Within PBEsol, Fe on Nb's site at the 1/2⟨111⟩ edge dislocation in Nb [Im$\bar{3}$m] (Burgers vector b = 1/2⟨111⟩, ξ = ⟨112⟩, glide on (110), linear defect density of 1 per 8.0 Å) is found to have a distance from Fe to its nearest atom (in the bulk) of 2.74 Å and a Löwdin charge of Fe (in the bulk) of 0.34 e. Within r2SCAN, an interstitial Fe atom in fluorinated silicate glass (SiOF) containing 7% F (q = -1, average of the lowest-energy sites of the cells) (remark: this method missed its lab check; the glass is a bond-switching model) is found to have a distance from Fe to its nearest atom of 1.94 Å.